{"formula": "aqueous [Au(C2H3O2)(OH)]⁻", "case": "linear, singlet, ligand bound by 1 carboxyl O; ligand, in any protonation state: acetate", "xc": "ωB97M-V/SMD//B3LYP-D4 with no outer waters", "Wiberg bond index (WBI) for Au–O(carboxyl)": 0.33, "WBO(Au–OH)": 0.44}